## (101) surface of α-cristobalite SiO2 at a coverage of 4.9 NH2 nm⁻², reaction N-H* + InMe3 → N-InMe2* + CH4 (first ligand exchange), periodic cell with a 1.63 nm² cross section
RPBE//r2SCAN+rVV10 results
remark: r2SCAN+rVV10 missed its lab check on barriers; the surface is metastable, as it has a lower form
intrinsic activation energy (adsorbed state to transition state): 1.41 eV
TS energy relative to isolated reactants: 1.20 eV
E(TS) − E(adsorbed products): 1.46 eV

## clean (001) surface of silicon with 2×1 periodicity, reaction SiH3Cl(g) → SiH2Cl* + H* (dissociative adsorption) at neighbouring atoms of two dimers in one row (bare Si and bare Si), 2.36 nm² slab cell
RPBE//r2SCAN+rVV10 results
remark: r2SCAN+rVV10 missed its lab check on barriers; the path was followed in a higher electronic state
ΔE‡ (from the adsorbed state): 0.46 eV
E_TS relative to separated reactants: 0.45 eV
activation energy of the reverse reaction: 1.78 eV